{"formula": "ScAl3N4(010) [Cm] [wurtzite (11-20)]/NdRhO3(011) [Pnma]", "xc": "r2SCAN+rVV10 with HSE06 band edges", "remark": "4f levels left out", "valence band lineup (ScAl3N4 measured from NdRhO3) [eV]": -0.865, "conduction band lineup (ScAl3N4 measured from NdRhO3) [eV]": 1.91}